{"compound": "dissociative electron attachment to gas-phase SiBr₃I yielding SiBr₃⁻ + I", "method": "PBE0-D3(BJ)//ωB97X-D3(BJ)", "remark": "not checked against measurements", "0 K thermochemical limit for the reaction [eV]": -0.07}
{"compound": "crystalline InGaZnO₄ (R3m) containing 7.7×10²⁰ cm⁻³ of substitutional Ti on 6.25% of the Ga positions", "system": "layered Ga/Zn ordering, periodically repeated neutral impurities, r2SCAN lattice of the pure host crystal, spin-orbit coupling not included", "method": "LAK on r²SCAN geometries", "remark": "not checked against measurements; one dopant per cell can't show mixed charge states", "number of free electrons per dopant atom": 1}